Simulation summary

Formula & Space group & Functional & Bulk modulus B [GPa] \\
\hline
Sr2MgZrS5 & Cmc21 & r²SCAN & 39 \\
HfTa3N6 & P21/m & r²SCAN & 300 \\
Ca₅Pd₆Sr & Immm & r²SCAN & 58 \\
C₂₆H₃₈N₆S₂ & P-1 & r²SCAN+rVV10 & 12 \\
MoTiV & Imma & r²SCAN & 183 \\
Cu₃Hf₂Pd₃ & R32 & r²SCAN & 170 \\
iodosodalite (Al₃INa₄O₁₂Si₃) & - & r²SCAN & 61 \\
C₇H₉NO₄S & P-1 & r²SCAN+rVV10 & 20 \\